Calculated properties

We ran r2SCAN+rVV10 and r2SCAN on Sn2SeS (Pmn21, No. 31) and found that its single-crystal elastic constant C11 is 80.6 GPa, its single-crystal elastic constant C12 is 14.4 GPa, its single-crystal elastic constant C13 is 32.7 GPa, its single-crystal elastic constant C22 is 54.6 GPa, its single-crystal elastic constant C23 is 17.9 GPa and its single-crystal elastic constant C33 is 35.9 GPa. We ran r2SCAN+rVV10 and r2SCAN on BaAg2SiTe2Se2 (C2, No. 5) and found that its single-crystal elastic constant C44 is 19.3 GPa, its single-crystal elastic constant C55 is 12.3 GPa, its single-crystal elastic constant C66 is 7.8 GPa, its single-crystal elastic constant C15 is -11.8 GPa, its single-crystal elastic constant C25 is -3.8 GPa and its single-crystal elastic constant C35 is -7.1 GPa. We ran r²SCAN on La2CuAlS5 (Cmc21) and found that its single-crystal elastic constant C11 is 158 GPa, its single-crystal elastic constant C12 is 51.1 GPa, its single-crystal elastic constant C13 is 59.8 GPa, its single-crystal elastic constant C22 is 87.7 GPa, its single-crystal elastic constant C23 is 45.8 GPa and its single-crystal elastic constant C33 is 120 GPa.